Task: estimate the AM05 result for Ge2PbSi (P-4m2).
Answer: density of states within about 0.4 eV of the Fermi level 0.137 states/eV per atom